TiPb2O4 (I4/mmm), 12 GPa
functional: GW (G0W0@PBEsol)
calculated VBM–CBM gap: 2.13 eV

InLaCl6 (C2/c)
functional: HSE06+D3(BJ)
calculated VBM–CBM gap: 4.89 eV

Y4Li4Ba (I4/mmm)
functional: HSE
calculated VBM–CBM gap: 0.00 eV

W3Se2Te4 (P-6m2)
functional: r2SCAN+rVV10
calculated VBM–CBM gap: 0.46 eV